{"formula": "adsorbate-free Si(100) with buckled Si-Si dimers in a p(2×2) arrangement", "case": "C atom (bonded to H and 2 C, and to Si of the surface; one of 2 alike) of intact adsorbed pyrrole, adsorbate coverage of 0.85 per nm²", "xc": "PBEsol ΔSCF on r²SCAN+rVV10 geometries", "remark": "not checked against measurements", "core-level C 1s binding-energy shift (relative to C bonded to H and 2 C in gaseous pyrrole) [eV]": -0.77}
{"formula": "α-cristobalite SiO2(101) with 4.9 single silanols per nm²", "case": "C atom (in C8H18MoN2; bonded to 3 H and C; one of 6 alike) of the adsorbed product of the step O-Mo(NtBu)2(NMe2)* + H → O-Mo(NtBu)2* + HNMe2 (earlier: Mo(NtBu)2(NMe2)2 binds at O-H and loses NMe2 as HNMe2), coverage 0.61 per nm²", "xc": "HSE06 ΔSCF on r²SCAN+rVV10 geometries", "remark": "not checked against measurements; the product may have lower forms", "core-level C 1s binding-energy shift (relative to C bonded to 3 H and C in gaseous Mo(NtBu)2(NMe2)2) [eV]": 0.15}
{"formula": "bare, unpassivated (-111) surface of the monoclinic polymorph of HfO2", "case": "C atom (bonded to O and Mo; one of 5 alike) of intact adsorbed Mo(CO)6, adsorbate coverage of 0.76 per nm²", "xc": "r²SCAN ΔSCF on r²SCAN+rVV10 geometries", "remark": "not checked against measurements", "core-level C 1s binding-energy shift (relative to C bonded to O and Mo in gaseous hexacarbonylmolybdenum) [eV]": -1.46, "initial-state part of the C 1s shift (relative to C bonded to O and Mo in gaseous hexacarbonylmolybdenum) [eV]": -0.49, "final-state (screening) part of the C 1s shift (relative to C bonded to O and Mo in gaseous hexacarbonylmolybdenum) [eV]": -0.97}
{"formula": "nitrided SiO2 on the (0001) and (000-1) faces of 4H-SiC", "case": "C atom (bonded to 4 Si at 1.87 to 1.91 Å; 4.9 Å from the defect's centre; 3.8 Å into the 4H-SiC from the interface at the Si face (0001) of 4H-SiC) at interstitial H (charge -1; 7.1 Å into the 4H-SiC from the interface at the C face (000-1) of 4H-SiC) in a stack", "xc": "r²SCAN ΔSCF on HSE06 geometries", "remark": "atoms' shifts narrowly missed their lab check; one small model of the interface", "C 1s binding energy shift with respect to the same atom without the defect [eV]": -0.30}
{"formula": "pristine Mo(110)", "case": "C atom (in C4H10AlO; bonded to 3 H and C; 2.8 Å above the adsorbate-free surface's top heavy atom) of reacted AlMe2(OiPr) (split into C4H10AlO (on Mo) and CH3 (on Mo)), adsorbate coverage of 0.89 per nm²", "xc": "RPBE ΔSCF on r²SCAN+rVV10 geometries", "remark": "not checked against measurements; other products may be lower", "core-level C 1s binding-energy shift (relative to C bonded to 3 H and C in gaseous AlMe2(OiPr), after adding the adsorbate-free surface's work function) [eV]": -1.05}
{"formula": "pristine Ru(0001)", "case": "C atom (bonded to 3 H and Al, and to Ru of the surface; one of 2 alike) of intact adsorbed AlHMe2, adsorbate coverage of 0.99 per nm²", "xc": "r²SCAN ΔSCF on r²SCAN+rVV10 geometries", "remark": "not checked against measurements; at best metastable, as a reacted form is lower", "core-level C 1s binding-energy shift (relative to C bonded to 3 H and Al in gaseous AlHMe2, after adding the adsorbate-free surface's work function) [eV]": -1.26, "initial-state part of the C 1s shift (relative to C bonded to 3 H and Al in gaseous AlHMe2, after adding the adsorbate-free surface's work function) [eV]": 1.66, "final-state (screening) part of the C 1s shift (relative to C bonded to 3 H and Al in gaseous AlHMe2, after adding the adsorbate-free surface's work function) [eV]": -2.92}
{"formula": "TiN(111) with a complete O monolayer at the would-be N positions and 1/3 ML of H bound to O", "case": "C atom (bonded to 3 H and C; one of 3 alike) of intact adsorbed AlEt3, adsorbate coverage of 1.08 per nm²", "xc": "RPBE ΔSCF on r²SCAN+rVV10 geometries", "remark": "not checked against measurements; an idealized termination; the hole is probably overscreened in this small cell", "core-level C 1s binding-energy shift (relative to C bonded to 3 H and C in gaseous AlEt3, after adding the adsorbate-free surface's work function) [eV]": -2.28}
{"formula": "hydroxylated α-Al2O3(0001) surface with 15.3 bridging OH groups per nm²", "case": "C atom (in C8H10O2Ru; bonded to 3 C and Ru; one of 2 alike) of the adsorbed product of the step Ru(dmbd)(CO)3 → Ru(dmbd)(CO)2* + CO (dmbd = 2,3-dimethylbutadiene), adsorbate coverage of 0.73 per nm²", "xc": "HSE06 ΔSCF on r²SCAN+rVV10 geometries", "remark": "not checked against measurements; the product may have lower forms", "core-level C 1s binding-energy shift (relative to C bonded to 3 C and Ru in gaseous Ru(dmbd)(CO)3) [eV]": -1.15}
{"formula": "p(2×2)-O/Ir(111) (0.25 ML, fcc hollow)", "case": "C atom (bonded to O and Co, and to Ir of the surface) of intact adsorbed CoCp(CO)2, adsorbate coverage of 0.98 per nm²", "xc": "r²SCAN ΔSCF on r²SCAN+rVV10 geometries", "remark": "not checked against measurements; partly dissociated, with a bond stretched by over 18%; at best metastable, as a reacted form is lower; a bond of the surface opens", "XPS chemical shift of C 1s from C bonded to O and Co in gas-phase cyclopentadienylcobalt dicarbonyl, with the work function of the surface before adsorption added [eV]": -1.43, "initial-state part of the C 1s shift (relative to C bonded to O and Co in gaseous CoCp(CO)2, after adding the adsorbate-free surface's work function) [eV]": 1.35, "final-state (screening) part of the C 1s shift (relative to C bonded to O and Co in gaseous CoCp(CO)2, after adding the adsorbate-free surface's work function) [eV]": -2.78}
{"formula": "pristine W(110)", "case": "C atom (in C5H16NSi2; bonded to 3 H and Si; one of 5 alike) of reacted SiMe3(NHSiMe3) (split into C5H16NSi2 (on W) and CH3 (on W)), adsorbate coverage of 0.88 per nm²", "xc": "PBEsol ΔSCF on r²SCAN+rVV10 geometries", "remark": "not checked against measurements; other products may be lower", "core-level C 1s binding-energy shift (relative to C bonded to 3 H and Si in gaseous SiMe3(NHSiMe3), after adding the adsorbate-free surface's work function) [eV]": -0.82}
{"formula": "NH2/NH-terminated β-Si3N4(0001) with 6.0 NH2 nm⁻² and 6.0 NH nm⁻²", "case": "C atom (in C5H13O2Si; bonded to 3 H and O; 3.2 Å above the adsorbate-free surface's top heavy atom) of the adsorbed product of the step N-H* + Si(nPr)(OMe)3 → N-Si(nPr)(OMe)2* + MeOH, adsorbate coverage of 0.67 per nm²", "xc": "r²SCAN ΔSCF on r²SCAN+rVV10 geometries", "remark": "not checked against measurements; the product may have lower forms", "core-level C 1s binding-energy shift (relative to C bonded to 3 H and O in gaseous Si(nPr)(OMe)3) [eV]": -1.10, "initial-state part of the C 1s shift (relative to C bonded to 3 H and O in gaseous Si(nPr)(OMe)3) [eV]": -0.22, "final-state (screening) part of the C 1s shift (relative to C bonded to 3 H and O in gaseous Si(nPr)(OMe)3) [eV]": -0.88}
{"formula": "monoclinic ZrO2(-111) hydroxylated to 4.5 bridged OH groups/nm²", "case": "C atom (in C5H6OZr; bonded to H, 2 C and Zr; one of 5 alike) of the adsorbed product of the step (O)2Zr(C5H5)(NMe2)* + H2O → (O)2Zr(C5H5)(OH)* + HNMe2 (earlier: ZrCp(NMe2)3 binds at O-H and loses NMe2 as HNMe2, then the grafted group loses NMe2 as HNMe2 to another O-H), adsorbate coverage of 0.75 per nm²", "xc": "HSE06 ΔSCF on r²SCAN+rVV10 geometries", "remark": "not checked against measurements; the product may have lower forms", "core-level C 1s binding-energy shift (relative to C bonded to H, 2 C and Zr in gaseous ZrCp(NMe2)3) [eV]": -0.58}
{"formula": "4H-silicon carbide", "case": "Si_C, 4H polytype, charge 0, on the C site with 4 Si at 1.89 Å, atom: C with 4 Si at 1.89 to 1.90 Å, 5.0 Å from the defect", "xc": "PBEsol ΔSCF on r²SCAN geometries", "remark": "such values missed their lab check", "C 1s core-level shift relative to the same site in the perfect crystal [eV]": 0.07, "ΔE_B(C 1s) relative to the perfect-crystal C site average [eV]": 0.10}
{"formula": "bare, unpassivated amorphous InGaZnO4", "case": "C atom (bonded to 3 H and N; one of 4 alike) of intact adsorbed SiMe2(NMe2)2, adsorbate coverage of 0.86 per nm²", "xc": "PBEsol ΔSCF on r²SCAN+rVV10 geometries", "remark": "not checked against measurements; one small patch, and a learned potential made the glass", "C 1s binding energy shift relative to C bonded to 3 H and one N in gas-phase SiMe2(NMe2)2 [eV]": 0.82}